Simulation summary

Within r2SCAN meta-GGA, Ag9Ca2Sn in R-3m, no. 166 is found to have a cell volume per atom of 20.9 A^3/atom.
Ga5LaPt2 in Immm, no. 71 was studied in r2SCAN meta-GGA, where its electric field gradient V_zz at La equals 14.0 ×10²¹ V/m², its quadrupole asymmetry parameter for lanthanum equals 0.07, its absolute value of eQV_zz/h at the lanthanum nucleus equals 69.6 MHz and its highest La NQR frequency equals 14.9 MHz.
Zr5Ge3B in P63/mcm was studied in r2SCAN meta-GGA, where its cell volume per atom equals 18.0 A^3/atom.
Within HSE06 hybrid DFT, CuRbS4U in P-1, no. 2 is found to have a computed smallest direct band-gap energy E_g,dir of 1.50 eV.
Within r2SCAN meta-GGA, GaNTiV in P-3m1, no. 164 is found to have a Ga 4p PDOS per atom integrated over occupied states of 2.3, a Ga 4p-band center vs. E_F (occupied states) of -3.36 eV, a N 2p PDOS per atom integrated over occupied states of 4.1 and a N 2p-band center vs. E_F (occupied states) of -6.15 eV.
GeMnSe3 in R-3, no. 148 was studied in r2SCAN+rVV10, where its Mn 3d PDOS per atom integrated over occupied states equals 5.3, its Mn 3d-band center vs. E_F (occupied states) equals -3.46 eV, its Ge 4s PDOS per atom integrated over occupied states equals 1.3, its Ge 4s-band center vs. E_F (occupied states) equals -9.77 eV, its Ge 4p PDOS per atom integrated over occupied states equals 2.4 and its Se 4p PDOS per atom integrated over occupied states equals 4.5.
Within r2SCAN meta-GGA, CIn2Sc6 in Fm-3m, no. 225 is found to have a Sc 3d PDOS per atom integrated over occupied states of 1.8, a Sc 3d-band center vs. E_F (occupied states) of -1.76 eV, an In 5s PDOS per atom integrated over occupied states of 1.2, an In 5s-band center vs. E_F (occupied states) of -6.05 eV, an In 5p PDOS per atom integrated over occupied states of 2.9 and an In 5p-band center vs. E_F (occupied states) of -1.98 eV.
Within r2SCAN meta-GGA, Ag3Al2La in Cmcm, no. 63 is found to have an unscreened free-carrier plasma energy ħω_p of 3.53 eV, a minimum unscreened ħω_p over polarizations of 3.27 eV, a position of the lowest plasmon resonance of 10.99 eV, a Q_LSP (−ε′/ε″) at 633 nm of 0.16, a percentage of solar radiation absorbed by an opaque slab of 42 % and a visible light transmittance of a 10 nm film of 27 %.
Within r2SCAN meta-GGA, Ag2Zn9Al in P4/mmm is found to have an ε_2 at 0.5 eV excluding the intraband (Drude) term of 155, an ε_2 at 0.75 eV excluding the intraband (Drude) term of 116, an ε_2 at 1 eV excluding the intraband (Drude) term of 60, an ε_2 at 1.25 eV excluding the intraband (Drude) term of 32, an ε_2 at 1.5 eV excluding the intraband (Drude) term of 20 and an ε_2 at 2 eV excluding the intraband (Drude) term of 10.
FrSTl in Pnma, no. 62 was studied in r2SCAN+rVV10, where its Tl 6s PDOS per atom integrated over occupied states equals 1.7, its DOS-weighted average of E − E_VBM over occupied Tl 6s states equals -4.67 eV, its Tl 6p PDOS per atom integrated over occupied states equals 1.3, its S 3p PDOS per atom integrated over occupied states equals 4.9 and its DOS-weighted average of E − E_VBM over occupied S 3p states equals -1.57 eV.
pseudo-hollandite Cr5RbSe8 was studied in HSE06 hybrid DFT, where its computed smallest direct band-gap energy E_g,dir equals 1.24 eV.
Sc2NiAl8 in P4/mmm was studied in r2SCAN meta-GGA, where its electric field gradient V_zz at Sc equals -0.04 ×10²¹ V/m², its quadrupole asymmetry parameter for scandium equals 0.00, its absolute value of eQV_zz/h at the scandium nucleus equals 0.229 MHz, its highest Sc NQR frequency equals 0.049 MHz, its electric field gradient V_zz at Ni equals 0.63 ×10²¹ V/m² and its quadrupole asymmetry parameter for nickel equals 0.00.
Within r2SCAN+rVV10, ScTe (scandium monotelluride) in P-6m2, no. 187 is found to have an average QTAIM charge of Sc of 1.45 e and an average QTAIM charge of Te of -1.45 e.
Within r2SCAN meta-GGA, InNiPdTi in F-43m, no. 216 is found to have a ⟨V_Bader⟩(Ti) of 10.4 Å3, a ⟨V_Bader⟩(Ni) of 15.2 Å3, a ⟨V_Bader⟩(Pd) of 19.0 Å3 and a ⟨V_Bader⟩(In) of 16.5 Å3.
CrGaO6Rh in P42nm, no. 102 was studied in r2SCAN meta-GGA, where its average QTAIM charge of Ga equals 2.04 e, its average QTAIM charge of Cr equals 2.14 e, its average QTAIM charge of Rh equals 1.79 e and its average QTAIM charge of O equals -1.00 e.
B3O9ScSr3 in R-3, no. 148 was studied in r2SCAN meta-GGA, where its in-plane (ab) electron effective mass equals 25 mₑ and its electron effective mass along [001] equals 15 mₑ.
Within r2SCAN meta-GGA, AgLiPu2Se4 in P2/m, no. 10 is found to have a DOS-weighted average of E − E_VBM over occupied Se 4p states of -2.95 eV.
SrCa2SnS4 in P2/m was studied in r2SCAN+rVV10 shifted to the HSE06 gap, where its computed absorption onset relative to the band gap equals 0.25 eV, its optical absorption edge at 10 μm⁻¹ (direct transitions only) equals 3.43 eV, its α_direct at λ = 589 nm equals 0.00 per μm and its η_max of an ideal 0.5 μm thick solar cell (direct transitions only) equals 6.6 %.
Fe2F5·2H2O in C2/c, no. 15 was studied in r2SCAN+U shifted to the HSE06 gap, where its n (λ = 589 nm, E at 56° to c) equals 1.50, its refractive index along the b axis at 589 nm equals 1.53 and its refractive index at 589 nm in a direction 22° from the a axis equals 1.58.
Ga3Ge2Y3Zn in P-62m, no. 189 was studied in r2SCAN meta-GGA, where its ε_2 at 0.5 eV excluding the intraband (Drude) term equals 33, its ε_2 at 0.75 eV excluding the intraband (Drude) term equals 24, its ε_2 at 1 eV excluding the intraband (Drude) term equals 50, its ε_2 at 1.25 eV excluding the intraband (Drude) term equals 43, its ε_2 at 1.5 eV excluding the intraband (Drude) term equals 40 and its ε_2 at 2 eV excluding the intraband (Drude) term equals 24.
CaS2Sn in P21/c, no. 14 was studied in HSE06 hybrid DFT, where its computed energy gap equals 1.32 eV.
AuMn4N2Ni in P-6m2, no. 187 was studied in r2SCAN meta-GGA, where its N_3d(E_F) of Mn in states/(eV·Mn atom) equals 0.29, its N_3d(E_F) of Ni in states/(eV·Ni atom) equals 0.62, its N_5d(E_F) of Au in states/(eV·Au atom) equals 0.074 and its N_2p(E_F) of N in states/(eV·N atom) equals 0.16.
SrPt3Ge2 in P63/mmc was studied in r2SCAN meta-GGA, where its cell volume per atom equals 19.3 A^3/atom.
C3MnN3Rb in P21/c, no. 14 was studied in r2SCAN meta-GGA, where its N 2p PDOS per atom integrated over occupied states equals 3.8 and its DOS-weighted average of E − E_VBM over occupied N 2p states equals -4.75 eV.
Within r2SCAN meta-GGA, Be22Tc in Fd-3m, no. 227 is found to have an unscreened free-carrier plasma energy ħω_p of 3.70 eV, a percentage of solar radiation absorbed by an opaque slab of 44 %, a visible light transmittance of a 10 nm film of 19 % and an average interband contribution to Im(ε) in the 800–2500 nm range of 32.
Within r2SCAN+rVV10, C12H10O2 in P-1, no. 2 is found to have a C 2p PDOS per atom integrated over occupied states of 2.7, a DOS-weighted average of E − E_VBM over occupied C 2p states of -4.92 eV, a H 1s PDOS per atom integrated over occupied states of 0.7, a DOS-weighted average of E − E_VBM over occupied H 1s states of -5.43 eV, an O 2p PDOS per atom integrated over occupied states of 4.4 and a DOS-weighted average of E − E_VBM over occupied O 2p states of -4.26 eV.
AsCr2S6Tl2 in C2/m, no. 12 was studied in r2SCAN meta-GGA, where its nearest-neighbour Cr–S distance equals 2.41 angstrom, its nearest-neighbour As–S distance equals 2.47 angstrom and its nearest-neighbour Tl–S distance equals 3.17 angstrom.
Within HSE06 hybrid DFT, Li2MgS4Sn in I-4, no. 82 is found to have a computed energy gap of 3.62 eV.
Within r2SCAN meta-GGA, CdPd2Zr in Fm-3m, no. 225 is found to have a Zr 4d PDOS per atom integrated over occupied states of 3.0, a Zr 4d-band center vs. E_F (occupied states) of -2.58 eV, a Pd 4d PDOS per atom integrated over occupied states of 9.3, a Pd 4d-band center vs. E_F (occupied states) of -3.42 eV, a Cd 4d PDOS per atom integrated over occupied states of 9.9 and a Cd 4d-band center vs. E_F (occupied states) of -8.99 eV.
AlAu2Cu in P4/mmm, no. 123 was studied in r2SCAN meta-GGA, where its electric field gradient V_zz at Cu equals -1.00 ×10²¹ V/m², its quadrupole asymmetry parameter for copper equals 0.00, its absolute value of eQV_zz/h at the copper nucleus equals 5.30 MHz, its highest Cu NQR frequency equals 2.65 MHz, its electric field gradient V_zz at Al equals 0.48 ×10²¹ V/m² and its quadrupole asymmetry parameter for aluminum equals 0.00.
Within r2SCAN meta-GGA, HfNbMnFe in F-43m is found to have an ε_2 at 3 eV excluding the intraband (Drude) term of 27 and an ε_2 at 5 eV excluding the intraband (Drude) term of 11.
Within r2SCAN meta-GGA, CInSc2Ti in P4/mmm, no. 123 is found to have an unscreened free-carrier plasma energy ħω_p of 2.43 eV, a position of the lowest plasmon resonance of 7.88 eV, a percentage of solar radiation absorbed by an opaque slab of 53 %, a visible light transmittance of a 10 nm film of 19 % and an average interband contribution to Im(ε) in the 800–2500 nm range of 11.